DFT results

BiMg2CaAs (P3m1), at a temperature of 300 K / r²SCAN+rVV10 / median free path (heat carriers) 47 nm / median speed (heat carriers) 2.1 km/s / median lifetime (heat carriers) 23 ps
TaLaSr2N4 (Pmn21) / r2SCAN (remark: signs depend on the cell's orientation) / Pockels coefficient (r33) 7.48 pm/V / Pockels coefficient (r23) -3.28 pm/V / Pockels coefficient (r13) -3.11 pm/V / Pockels coefficient (r42) -1.74 pm/V / Pockels coefficient (r51) -1.40 pm/V
Pb2O3 (R-3), electrons / r²SCAN+SOC / Seebeck coefficient at 900 K (doping 1e+18 per cm³) -680 μV/K / Seebeck coefficient at 900 K (doping 1e+19 per cm³) -482 μV/K / Seebeck coefficient at 900 K (doping 1e+20 per cm³) -287 μV/K / Seebeck coefficient at 900 K (doping 1e+21 per cm³) -118 μV/K
Mg2ZnSeS2 (Cmc21) / r2SCAN / strongest Raman line 280 cm-1 / strongest Raman line percent of area 19 / strongest Raman line efficiency 16 ×10⁻⁹ per cm per sr / total Raman efficiency 86 ×10⁻⁹ per cm per sr / mean electronic permittivity 4.44
CrMgP2O7 (C2) / r²SCAN+U and HSE06 / elastic constant (C11) 184 GPa / elastic constant (C12) 55.0 GPa / elastic constant (C13) 82.8 GPa / elastic constant (C22) 236 GPa / elastic constant (C23) 118 GPa / elastic constant (C33) 216 GPa
Zn2GeSe4 (I-4) / r2SCAN (remark: signs depend on the cell's orientation) / piezoelectric stress coefficient (e14) 0.07 C/m² / piezoelectric stress coefficient (e15) 0.06 C/m² / piezoelectric stress coefficient (e31) 0.02 C/m² / piezoelectric stress coefficient (e36) 0.07 C/m²
Sr2BiVO6 (Cmc21), at 300 K / r2SCAN / median free path (heat carriers) 14 nm / median speed (heat carriers) 2.1 km/s / median lifetime (heat carriers) 6.9 ps
Ca6GeO8 (Fm-3m) / r2SCAN / nearest neighbours (Ge–O) 1.97 Å / nearest neighbours (Ca–O) 2.35 Å